Simulation summary

- monoclinic hafnium oxide [P2$_{1}$/c], point defect Ru$_{\mathrm{Hf}}$, total spin moment of 0 μB in the -2 charge state and 1 μB in the -3 charge state: DFT-r2SCAN (remark: a lower electronic state was found; one charge is never the lowest (negative U); such values missed their lab check) Franck–Condon relaxation energy in charge state -2 after a vertical transition from charge state -3 2.63 eV